{"formula": "Ti2Pt9Zn", "sg": "P4/mmm", "xc": "r2SCAN", "lightness in the CIE L*a*b* color space": 84, "a*": -2, "b* (CIELAB color)": 1, "chroma (C*_ab)": 3}
{"formula": "BaPt2Sb2", "sg": "P4/nmm", "xc": "r2SCAN", "nearest-neighbour bond length d(Pt–Sb) [Å]": 2.71, "nearest-neighbour bond length d(Ba–Pt) [Å]": 3.53}